compound & symmetry & case & method & remark & result \\
\hline
AgNCO & No. 11 & Sb_O defect, substitution level 1/8 & optB88-vdW & doubtful: differences from other cells or methods may come from unequal k-meshes, smearings or other settings & largest spin moment on one atom 0.230 μB \\
potassium gadolinium sulfide (KGdS2) & No. 166 & (11-20) face, 4.0 Å thick film & r2SCAN meta-GGA & - & largest spin moment on one atom 6.791 μB \\
intermetallic Y5Ga2Sn & No. 69 & neutral Sn_Ga defect, 32-atom supercell, referenced to the pure elements & SevenNet-0 (machine-learned potential) & - & defect formation energy -0.4 eV \\
Cu2Al3 & P-3m1 & Cd substituting for Cu, 1 in 12 & r2SCAN meta-GGA & - & substitution energy 2.1 eV \\
zirconium niobium titanium germanide (Zr3NbTi2Ge4) & No. 38 & - & TPSS & - & density of states within about 0.4 eV of the Fermi level 0.760 states/eV per atom \\
Hf2PdSi2 & Immm & - & r2SCAN+SOC & - & density of states within about 0.4 eV of the Fermi level 0.494 states/eV per atom \\
Ge7S3Se2Te2 & No. 1 & I_Te defect (site 2 of 2), substitution level 1/4 & WC & doubtful: it includes the strain energy of another functional's geometry & substitution energy 0.5 eV \\
intermetallic TaCo & No. 63 & (110) face, 4.2 Å thick film & DFT (PBEsol) & - & surface energy 2.7 J/m² \\
potassium lanthanum titanium oxide (KLaTi2O6) & No. 44 & - & HISS & - & computed widest gap near the Fermi level 4.169 eV; computed gap between filled and empty levels 4.169 eV \\
intermetallic TaTiPtAl3 & No. 186 & - & BLYP & - & computed band gap 0.0 eV \\
Cu3Si & P63/mmc & (0001) surface, 6.1 Å film & r2SCAN+D4 & doubtful & work function 4.9 eV \\
palladium telluride (Pd20Te7) & No. 148 & Ni_Pd defect (site 3 of 4), substitution level 1/20 & r2SCAN+rVV10 & - & density of states within about 0.4 eV of the Fermi level 0.451 states/eV per atom \\